{"formula": "diamond cubic silicon", "sg": "Fd-3m", "case": "W in an interstitial position (W_i), charge +1, spin 1/2, about C3v symmetry, nucleus: Si with 4 Si at 2.35 to 2.36 Å, 4.53 Å from the atom with the most spin, mean of 3 alike", "xc": "PBEsol on HSE06 geometries", "remark": "sensitive to the k-mesh; the isotropic part lacks core polarization", "²⁹Si isotropic hyperfine coupling constant [MHz]": -8.19, "²⁹Si dipolar hyperfine coupling T (A∥ = a_iso + 2T) [MHz]": -0.45}